Simulation summary

1. the reaction cyclo[C(CH(CH2)2)CCHC(CH3)(O)CCH]* → cyclo[C(CH(CH)(CH2))CCHC(CH3)(O)CCH]* + H* on Ru(10-15): r2SCAN+rVV10//rev-vdW-DF2 (remark: the same calculation in rev-vdW-DF2 missed its lab check) forward activation barrier from the adsorbed reactant 0.50 eV